First-principles data

r2SCAN with semicore states run on low-density amorphous structure of InGaZnO₄ at 5.53 grams per cubic centimetre, In atom (bonded to 5 O at 2.06 to 2.29 Å), defect-free, quenched sample 6 (remark: such values missed their lab check, which had only other elements; a learned potential made the glass) finished: quadrupole coupling constant C_Q of ¹¹⁵In = 242 MHz
HSE06 on r2SCAN geometries run on amorphous form of In₂O₃, In atom (bonded to 6 O; 3.66 Å from the defect) at an O vacancy (charge +2; the missing O was bonded to 3 In; nearest metals In at 2.5 Å, In at 2.7 Å, In at 2.8 Å, In at 2.9 Å and In at 3.6 Å) (remark: such values missed their lab check, which had only other elements; a learned potential made the glass) finished: quadrupole coupling constant C_Q of ¹¹⁵In = 136 MHz
DFT-r2SCAN run on amorphous In-Ga-Zn oxide (In:Ga:Zn = 3:1:1), In atom (bonded to 6 O; 2.73 Å from the defect) at interstitial H (charge -1; as a hydroxyl; nearest metals In at 2.5 Å, Zn at 2.7 Å, In at 2.7 Å, In at 2.8 Å and In at 3.1 Å) (remark: such values missed their lab check, which had only other elements; a learned potential made the glass; it may ionize in a larger cell; metals trap two of the electrons, and in HSE06 such forms are almost never as stable as charge +1; includes a lasting rearrangement of the glass) finished: quadrupole coupling constant C_Q of ¹¹⁵In = -274 MHz, quadrupolar asymmetry parameter η_Q = 0.16
LAK on r2SCAN geometries run on amorphous In-Zn oxide (In:Zn = 1:3), In atom (bonded to 6 O; 3.74 Å from the defect) at interstitial H (charge -1; as H on metal; nearest metals Zn at 1.6 Å, Zn at 1.7 Å, In at 2.7 Å, Zn at 2.7 Å and In at 2.8 Å) (remark: such values missed their lab check, which had only other elements; a learned potential made the glass; usually not the lowest form at this charge; the sign means little, as η is near 1) finished: quadrupole coupling constant C_Q of ¹¹⁵In = 189 MHz